DFT results

Compound	Theory	Remark	Activation barrier from the separately adsorbed reactants [eV]
MoCl5* + SiI3* → MoCl4* + SiClI3* step on the (112) surface of tetragonal MoSi2 with Si termination	r2SCAN+rVV10//rev-vdW-DF2	the same calculation in rev-vdW-DF2 missed its lab check; close to its periodic image, so may depend on the cell's size; a much lower path may exist; only an estimate, as no saddle converged; further bonds break past the saddle	1.30